Computed values

We ran PET-OMat-S (machine-learned potential) on CuBSSe (I212121) and found that its E_f is -0.2 eV/atom.
When ZrCaGe2O7 (C2, no. 5) is calculated with DFT (LDA) (remark: doubtful: it includes the strain energy of another functional's geometry), the E_f is -2.8 eV/atom.
We ran r2SCAN+rVV10 on ZrSnHfSe5Te (Cm, no. 8) (remark: doubtful: it includes the strain energy of another functional's geometry) and found that its E_f is -1.1 eV/atom.
When HgMg3Te4 (P-43m) is calculated with MS0, the E_f is -0.8 eV/atom.